{"compound": "cubic Cu1 Ga1 Ir1 Pd1(110)", "space_group": "No. 216", "system": "film 6.3 angstroms in thickness", "method": "BEEF-vdW", "remark": "doubtful: it includes the strain energy of another functional's geometry", "E_surf [J m⁻²]": 1.54}
{"compound": "tetragonal Cs1 F1 I1(110)", "space_group": "No. 139", "system": "film 9.3 angstroms in thickness", "method": "r2SCAN", "calculated bandgap energy [eV]": 2.46}
{"compound": "monoclinic Bi1 Ca2 N1 Zn1", "space_group": "No. 11", "method": "HSE06", "heat of formation [eV atom⁻¹]": -0.71}
{"compound": "Zr3Ti3Ge2Si", "space_group": "P31m", "method": "HSE06", "average DOS within approximately ±0.4 eV of the Fermi level [states/eV per atom]": 0.464}
{"compound": "monoclinic Fe2 Hf3 Si4(010)", "space_group": "No. 12", "system": "film 7.8 angstroms in thickness", "method": "HSEsol", "average DOS within approximately ±0.2 eV of the Fermi level [states/eV per atom]": 0.303, "spin polarisation of the electronic states near the Fermi level [%]": -0.19, "highest spin magnetic moment among all atomic sites [μ_B]": 2.906}
{"compound": "monoclinic Br2 Nb1 S2", "space_group": "No. 12", "system": "2D sheet, layer count 2", "method": "r2SCAN+D3(BJ)", "electron affinity (EA) [eV]": 4.06}
{"compound": "low-pressure magnesium boron nitride", "system": "P_N center (5-fold site), 1 in every 24 substituted", "method": "PET-OMat-S (machine-learned potential)", "substitution energy E_sub [eV]": 2.38}
{"compound": "β-cristobalite SiO2", "space_group": "I-42d", "system": "Zn substituting for Si, 1 in 8", "method": "r2SCAN+rVV10", "total spin magnetic moment of the cell [μ_B]": 2, "highest spin magnetic moment among all atomic sites [μ_B]": 0.351}
{"compound": "trigonal F6 Hg1 Rb1 Sc1", "space_group": "No. 149", "system": "O_F center, 16.7% O-doped", "method": "evGW0@r2SCAN", "calculated maximum gap around the Fermi energy [eV]": 5.372, "calculated energy gap between occupied and unoccupied states [eV]": 5.372}
{"compound": "CoPd3Ni3", "space_group": "Imm2", "system": "(110) surface, 10.6 Å film", "method": "PBEsol", "nearest-neighbor distance averaged over all atoms [Å]": 2.471, "film thickness measured between the outermost atomic centers [Å]": 8.663, "minimum distance between any two atoms [Å]": 2.344}
{"compound": "ScAu2Al", "space_group": "Fm-3m", "system": "neutral Al-on-Sc antisite, 32-atom cell, from the pure elements", "method": "HSE06", "remark": "doubtful: it includes the strain energy of another functional's geometry", "energy of formation [eV]": 1.99}
{"compound": "PtNi2Ga", "space_group": "I-4m2", "system": "neutral Pt-on-Ni antisite (site 2 of 2), 32-atom cell", "method": "HSE06", "average DOS within approximately ±0.4 eV of the Fermi level [states/eV per atom]": 0.722}
{"compound": "monoclinic Mg2 S3 Se2 Te1 Zn4", "space_group": "No. 8", "method": "SCAN", "remark": "doubtful: it includes the strain energy of another functional's geometry", "heat of formation [eV atom⁻¹]": -1.01}
{"compound": "orthorhombic Pd1 Si3 Sr1", "space_group": "No. 42", "method": "HSE06", "average DOS within approximately ±0.4 eV of the Fermi level [states/eV per atom]": 0.257}
{"compound": "rhombohedral Al4 As1 In1 P4", "space_group": "No. 160", "method": "PBEsol+D3(BJ)", "conduction-band effective mass [m₀]": 0.33}
{"compound": "orthorhombic Pb5 S1 Se2 Te2(010)", "space_group": "No. 71", "system": "film 9.3 angstroms in thickness", "method": "WC", "IP [eV]": 4.44}